Computed values

formula  space group  system  measured  method  result
Mo₂GdLiO₈  I4̄  -  Mo2GdLiO8 (scheelite, I41/a): density = 5.25 g/cm³ (single crystal, X-ray)  r²SCAN  ρ 5.38 g/cc; energy relative to competing phases 5 meV per atom; cohesive energy 5.88 eV per atom
GaPtY  Pnma  -  -  r²SCAN  ρ 10.07 g/cc; energy relative to competing phases -74 meV per atom; cohesive energy 5.42 eV per atom; density of states at the Fermi energy 0.52 per eV per atom
Be₂₆HgSe₂₇  F4̄3m  -  -  r²SCAN  ρ 4.47 g/cc; energy relative to competing phases 17 meV per atom; cohesive energy 4.00 eV per atom
Ni₄Fe₅  I4/mmm  -  -  r²SCAN  ρ 8.37 g/cc; energy relative to competing phases 43 meV per atom; cohesive energy 4.71 eV per atom; density of states at the Fermi energy 0.43 per eV per atom
In₂Pd₃Sr  P6/mmm  -  -  r²SCAN  ρ 8.33 g/cc; energy relative to competing phases 20 meV per atom; cohesive energy 3.85 eV per atom; density of states at the Fermi energy 0.22 per eV per atom
V₂Mg₃O₈  Cmce  -  density = 3.473 g/cm³ (orthorhombic, calculated from X-ray cell)  r²SCAN  ρ 3.52 g/cc; energy relative to competing phases -28 meV per atom; cohesive energy 5.70 eV per atom
WNbO₅  P1̄  spin polarisation off  -  r²SCAN  ρ 6.85 g/cc; cohesive energy 6.58 eV per atom; density of states at the Fermi energy 0.422 per eV per atom
YLa₃O₆  R3̄  -  -  r²SCAN  ρ 5.71 g/cc; energy relative to competing phases 4 meV per atom; cohesive energy 7.02 eV per atom
Sn₆CuSr₂  Amm2  -  -  r²SCAN  ρ 6.18 g/cc; energy relative to competing phases 38 meV per atom; cohesive energy 3.38 eV per atom; density of states at the Fermi energy 0.36 per eV per atom
Ag₂Sr₉Na₃  P3̄m1  -  -  r²SCAN  ρ 2.56 g/cc; energy relative to competing phases 58 meV per atom; cohesive energy 1.82 eV per atom; density of states at the Fermi energy 0.74 per eV per atom
Sr2TmBiO6  P21/c  -  -  r²SCAN  ρ 7.40 g/cc; energy relative to competing phases -53 meV per atom
UPrTe₆  Amm2  -  -  r2SCAN+rVV10  ρ 7.60 g/cc; energy relative to competing phases -9 meV per atom; density of states at the Fermi energy 0.46 per eV per atom